Simulation summary

Formula, Case, Theory, Remark, Result
gaseous HfCp2(NH2)2⁻, "doublet, anion of: diamidobis(cyclopentadienyl)hafnium", ωB97X-D3(BJ), more diffuse functions might bind the anion more; the ion is at best metastable, zero-point vibrational energy 5.860 eV
gaseous TiF(NH2)⁺, "doublet, cation of: amidofluorotitanium", ωB97X-D3(BJ), -, zero-point vibrational energy 0.736 eV; ω_min (harmonic) 158 cm⁻¹; max. harmonic vib. freq. 3583 cm⁻¹
gaseous Ge(SiH3)4⁺, "doublet, cation of: tetrakis(silyl)germane", ωB97X-D3(BJ), -, zero-point vibrational energy 2.762 eV
gaseous HfCl2(OMe), name: dichloro(methoxo)hafnium, ωB97X-D3(BJ), -, zero-point vibrational energy 1.189 eV; ω_min (harmonic) 8 cm⁻¹; max. harmonic vib. freq. 3133 cm⁻¹
gaseous CHBr3⁺, "doublet, rearranged, cation of: tribromomethane", ωB97X-D3(BJ), -, zero-point vibrational energy 0.497 eV; ω_min (harmonic) 149 cm⁻¹; max. harmonic vib. freq. 3214 cm⁻¹
gaseous MoCp(CO)2(NO), name: dicarbonyl(cyclopentadienyl)(nitrosyl)molybdenum, ωB97X-D3(BJ), -, zero-point vibrational energy 3.015 eV
gaseous TaO(NH2)⁻, "doublet, anion of: amidooxotantalum", ωB97X-D3(BJ), -, zero-point vibrational energy 0.698 eV; max. harmonic vib. freq. 3651 cm⁻¹
gaseous WHCl2, name: dichlorohydridotungsten, ωB97X-D3(BJ), -, zero-point vibrational energy 0.224 eV